Simulation summary

Calculations on Si-doped InAs (F-43m, 2.8×10²⁰ cm⁻³, 1.56% of In sites substituted) (periodic array of neutral dopants, at the undoped r2SCAN+rVV10 lattice, no spin-orbit coupling) with LAK on r2SCAN geometries (remark: the same calculation in HSE06 missed its lab check) yield a theoretical change in the band gap (undoped host with as many electrons in jellium) of -0.004 eV.

With PBEsol at r2SCAN's lattice, we obtain for the vacancy–H complex (V_In–H_i) in bixbyite indium(III) oxide (space group Ia-3) (charge -2, C1 symmetry, local vibrational mode: the highest of 3, mainly a stretch of O-H) (remark: rough, as the stretch pulls hard on its neighbours) a harmonic wavenumber of 2949 cm-1.

With PBE0-D3(BJ)/SMD//B3LYP-D4, we obtain for Si–Si bond oxidation in SiH2(OH)-SiH2F (Si cluster model) by aqueous HO2⁻ (3 further explicit waters, etchant at 1 mol/L, multistep oxidation) (remark: this method missed its lab check) a Gibbs energy barrier at 25 °C (largest rise from the reactants or any minimum reached first) of 21.3 kJ/mol and a log10 of the Eyring rate per bond in s⁻¹ (25 °C, 1 mol/L of etchant) of 9.1.

Calculations on the reaction O-H* + MoO2Cl2 → O-MoO2Cl* + HCl at a full inhibitor layer of (dimethylamino)trimethylsilane (bound by SiMe3(NMe2) + H* → SiC3H9* + C2H7N; 2.5 per nm²), less one molecule per cell, on amorphous HfO2 surface with an OH density of 6.7 nm⁻² (1.19 nm² cell) with r2SCAN+rVV10 (remark: not checked against measurements; one patch of a glass that a learned potential made) yield a transition-state energy (relative to the separated reactants) of -0.85 eV, an activation barrier (from the adsorbed state) of 0.75 eV, a shift of the transition-state energy by the inhibitor (inhibited less uninhibited surface, each at its best site) of 0.26 eV, a reaction energy (from the separated reactants to the adsorbed products) of -1.16 eV and a reaction energy (from the separated reactants to the separated products) of -0.74 eV.